rhombohedral MgBe₄SSe₄ (R3m) / evGW@r2SCAN / theoretical smallest direct gap: 4.618 eV